## Sr₃MnN₄(100) surface (space group P1, #1), terminated by Sr over 2 N
DFT-r2SCAN results
work function: 2.27 eV

## Ca₂V₂O₇(O₂) (space group C2/c, #15), neutral vanadium-site vacancy (v_V), in the vanadium-rich limit
DFT-r2SCAN results
defect formation energy: 12.13 eV

## rutile SnO2 (space group P42/mnm), N on O's site next to Nb on Sn's site
DFT-r2SCAN results
transition level above valence band (+1/0): 0.57 eV

## ScVPt₂Sn₂(011) surface (space group Pmn2₁, #31), terminated by Pt₀.₅Sn (out of ScPtSn) over VPtSn and, on the other side, terminated by ScPt₀.₅ (out of ScPtSn) over Sn
DFT-r2SCAN results
mean surface energy: 1.62 J/m²
mean tensile surface stress averaged over directions: 0.2 N/m

## Al₂Se₃ (space group Cc, #9), aluminum-site vacancy (VAl), crystallographic site 4a located at 0, 0.08, 0
r²SCAN+rVV10 with HSE06 band edges results
remark: further charges may be stable
zero phonon line (hole capture at charge -2): 1.81 eV
relaxation energy (hole capture at charge -2): 0.89 eV
mean phonon energy (hole capture at charge -2): 13 meV
lower bound on the Huang Rhys factor (hole capture at charge -2): 68.3
classical barrier to nonradiative capture (hole capture at charge -2): 0.23 eV
emission peak if radiative (hole capture at charge -2): 0.91 eV

## T2-MgAl₂C₂(0001) surface (space group P3̄m1, #164), terminated by Al over C
DFT-r2SCAN results
outer atoms move out from slab middle (Al): -0.02 Å

## Mg2Sn2As3P (space group C2), Cr on Sn's site
r²SCAN+rVV10 with HSE06 band edges results
unpaired electrons (charge +1): 1
unpaired electrons (charge 0): 2
unpaired electrons (charge -1): 3

## In₇GaO₁₂ (space group C2/c, #15), magnesium dopant on a gallium site (MgGa)
r²SCAN with HSE06 band edges results
remark: further charges may be stable
unpaired electrons (charge 0): 1
unpaired electrons (charge -1): 0.00